Simulation summary

Formula & Space group & Case & Method & Remark & Result & experiment \\
\hline
La3AlB & Pm-3m & - & SCAN & - & density of states N(E) averaged over approximately E_F ± 0.2 eV 0.976 states/eV per atom & - \\
L12 FePd3 & - & - & DFT-PBE & - & density of states N(E) averaged over approximately E_F ± 0.2 eV 0.915 states/eV per atom; ⟨v_F⟩ 2.941 10⁵ m/s; spin polarisation near the Fermi level -50.33 %; largest local spin magnetic moment μ_spin 3.292 Bohr magnetons; direction-averaged ω_p 5.387 eV; direction-averaged ρλ 12.36 10⁻¹⁶ Ω m² & ordered moment 2.73 μB (AuCu3 type, for Fe, literature value, atomic order possibly incomplete) \\
nickel trialuminide & P-6m2, no. 187 & - & DFT-PBEsol & - & density of states N(E) averaged over approximately E_F ± 0.2 eV 0.412 states/eV per atom; ⟨v_F⟩ 5.953 10⁵ m/s & - \\
HfReS2Se2 & P-6m2, no. 187 & under biaxial strain of +3.6% in the (0001) plane, other dimensions fixed & DFT (LDA) & - & density of states N(E) averaged over approximately E_F ± 0.2 eV 0.369 states/eV per atom & - \\
hafnium niobium selenide (Hf3NbSe8) & - & atomically thin sheet & PW91 & - & density of states N(E) averaged over approximately E_F ± 0.2 eV 0.369 states/eV per atom & - \\
molybdenum diarsenide & C2/m, no. 12 & C2 before optimization & optB88-vdW & - & density of states N(E) averaged over approximately E_F ± 0.2 eV 0.351 states/eV per atom & - \\
FHY & F-43m, no. 216 & - & DFT (LDA) & - & density of states N(E) averaged over approximately E_F ± 0.2 eV 0.384 states/eV per atom; ⟨v_F⟩ 4.663 10⁵ m/s & - \\
barium bismuth niobium oxide (Ba2BiNbO6) & P4/mmm, no. 123 & - & DFT-r2SCAN & - & density of states N(E) averaged over approximately E_F ± 0.2 eV 0.118 states/eV per atom & - \\
Na-Au compound Na4Au3 & Cmmm, no. 65 & -0.5% isotropic strain within the (001) plane & revPBE & - & density of states N(E) averaged over approximately E_F ± 0.2 eV 0.249 states/eV per atom & - \\
Li-Sr-Ga compound Li2SrGa2 & I4/mmm, no. 139 & +2% isotropic strain within the (001) plane & DFT-PBE & - & density of states N(E) averaged over approximately E_F ± 0.2 eV 0.313 states/eV per atom; elastic strain energy 3.144 meV/atom; average in-plane stress (tensile positive) 1.058 GPa & - \\
Fe3Ni5 & Pmm2 & - & DFT-r2SCAN & - & density of states N(E) averaged over approximately E_F ± 0.2 eV 0.844 states/eV per atom; spin polarisation near the Fermi level -68.90 %; largest local spin magnetic moment μ_spin 2.982 Bohr magnetons & - \\
Sr2TiNbO6 & P4/mmm & +1.6% biaxial strain in the (110) plane, other dimensions held & DFT-PBE & - & density of states N(E) averaged over approximately E_F ± 0.2 eV 0.220 states/eV per atom & - \\
delta-CuTi & - & - & DFT-PBE & - & density of states N(E) averaged over approximately E_F ± 0.2 eV 1.133 states/eV per atom; ⟨v_F⟩ 4.040 10⁵ m/s & - \\
tantalum lead selenide (TaPbSe2) & P-6m2, no. 187 & - & DFT-PBEsol & - & density of states N(E) averaged over approximately E_F ± 0.2 eV 0.417 states/eV per atom; ⟨v_F⟩ 5.024 10⁵ m/s; direction-averaged ω_p 4.353 eV; free-carrier plasma energy in the ab plane 5.052 eV; Drude plasma energy ħω_p along the c axis 2.405 eV; direction-averaged ρλ 18.41 10⁻¹⁶ Ω m² & - \\
Ti-Mo-Ir-Cu compound Ti3MoIrCu5 & Amm2, no. 38 & P = 8 GPa & DFT-PBEsol & - & density of states N(E) averaged over approximately E_F ± 0.2 eV 0.700 states/eV per atom & - \\
magnesium diboride & P6/mmm, no. 191 & cell parameters taken from HoB2 & PBE+U & - & density of states N(E) averaged over approximately E_F ± 0.2 eV 0.266 states/eV per atom; ⟨v_F⟩ 7.782 10⁵ m/s & - \\
titanium niobium nitride (TiNbN2) & P-6m2, no. 187 & - & DFT (LDA) & - & density of states N(E) averaged over approximately E_F ± 0.2 eV 0.605 states/eV per atom; ⟨v_F⟩ 2.452 10⁵ m/s & - \\
tantalum phosphide & Fm-3m, no. 225 & - & DFT-r2SCAN & - & density of states N(E) averaged over approximately E_F ± 0.2 eV 0.664 states/eV per atom; ⟨v_F⟩ 7.670 10⁵ m/s; shear modulus (VRH average) 93.54 GPa; Young's modulus E in the Hill approximation 241.9 GPa; energy relative to the WC-type phase 543.6 meV/atom; ν_VRH 0.293 & - \\
GeNiPt3Si3 & Pm, no. 6 & - & DFT (LDA) & - & density of states N(E) averaged over approximately E_F ± 0.2 eV 0.289 states/eV per atom & - \\
nickel indium tin oxide (NiIn2SnO6) & P-6m2, no. 187 & under biaxial strain of +3.6% in the (0001) plane, other dimensions fixed & vdW-DF2 & - & density of states N(E) averaged over approximately E_F ± 0.2 eV 0.157 states/eV per atom & - \\
La-Co-Cu compound La2Co3Cu3 & Pmmm, no. 47 & under biaxial strain of +2.4% in the (001) plane, other dimensions fixed & DFT (LDA) & doubtful & density of states N(E) averaged over approximately E_F ± 0.2 eV 0.686 states/eV per atom; elastic strain energy 9.994 meV/atom; average in-plane stress (tensile positive) 5.395 GPa & - \\
Sr-Au compound SrAu5 & P6/mmm, no. 191 & - & DFT-r2SCAN & - & density of states N(E) averaged over approximately E_F ± 0.2 eV 0.328 states/eV per atom & - \\
Rh & Fm-3m & at 10 GPa & DFT-r2SCAN & - & density of states N(E) averaged over approximately E_F ± 0.2 eV 1.207 states/eV per atom; ⟨v_F⟩ 6.545 10⁵ m/s & - \\
Mn-Co-Sn compound Mn3Co3Sn2 & Amm2, no. 38 & under biaxial strain of -3% in the (001) plane, other dimensions fixed & DFT-PBEsol & - & density of states N(E) averaged over approximately E_F ± 0.2 eV 1.226 states/eV per atom; spin polarisation near the Fermi level -28.06 %; largest local spin magnetic moment μ_spin 2.084 Bohr magnetons & - \\
lithium scandium tantalum sulfide (Li2ScTaS4) & P2/m, no. 10 & uniaxial strain ∥ [010]: +3%, transverse dimensions constant & DFT-PBE & - & density of states N(E) averaged over approximately E_F ± 0.2 eV 0.376 states/eV per atom; elastic strain energy 6.383 meV/atom; uniaxial stress (tension positive) 3.985 GPa & - \\
4H-copper & - & - & DFT-PBE & - & density of states N(E) averaged over approximately E_F ± 0.2 eV 0.318 states/eV per atom; shear modulus (VRH average) 47.91 GPa; Young's modulus E in the Hill approximation 129.2 GPa; C11 216.6 GPa; C12 129.0 GPa; C13 86.47 GPa & Cu (Fm-3m): shear modulus 44 GPa (approximate value), Young's modulus 123 GPa (approximate) \\
manganese cobalt phosphide (MnCoP) & P-62m, no. 189 & +1.2% isotropic strain within the (0001) plane & DFT-PBE & - & density of states N(E) averaged over approximately E_F ± 0.2 eV 0.526 states/eV per atom; spin polarisation near the Fermi level -55.93 %; largest local spin magnetic moment μ_spin 2.730 Bohr magnetons; elastic strain energy 3.527 meV/atom; average in-plane stress (tensile positive) 4.081 GPa & - \\
Fe4Co3Pt & Im-3m & - & DFT-PBEsol & - & density of states N(E) averaged over approximately E_F ± 0.2 eV 1.089 states/eV per atom; spin polarisation near the Fermi level -71.28 %; shear modulus (VRH average) 56.29 GPa; Young's modulus E in the Hill approximation 155.6 GPa; C11 234.2 GPa; C12 213.6 GPa & - \\
CoPdNi2 & Pmm2 & - & TPSS & - & density of states N(E) averaged over approximately E_F ± 0.2 eV 1.347 states/eV per atom; ⟨v_F⟩ 2.239 10⁵ m/s; spin polarisation near the Fermi level -77.93 %; largest local spin magnetic moment μ_spin 1.837 Bohr magnetons & - \\
La-In compound LaIn3 & Pm-3m, no. 221 & cell parameters taken from LuIn3 & DFT-PBEsol & doubtful & density of states N(E) averaged over approximately E_F ± 0.2 eV 0.511 states/eV per atom; ⟨v_F⟩ 5.863 10⁵ m/s & - \\
CHf2MoN2 & P3m1, no. 156 & -1.5% isotropic strain within the (0001) plane & DFT-r2SCAN & - & density of states N(E) averaged over approximately E_F ± 0.2 eV 0.327 states/eV per atom & - \\
LaFeGe & P-62m & on the lattice of ScFeGe & DFT-r2SCAN & - & density of states N(E) averaged over approximately E_F ± 0.2 eV 0.898 states/eV per atom; spin polarisation near the Fermi level -33.13 %; largest local spin magnetic moment μ_spin 2.569 Bohr magnetons & - \\